DFT results

According to r²SCAN, Cu<sub>2</sub>MoNi<sub>5</sub> (I4/mmm, no. 139) has a maximum ρλ over the transport axes of 11.6 ×10⁻¹⁶ Ω m².

At the r2SCAN+rVV10 level, La<sub>2</sub>Se<sub>4</sub>Y (Cmcm, no. 63) shows a maximum ρλ over the transport axes of 147 ×10⁻¹⁶ Ω m².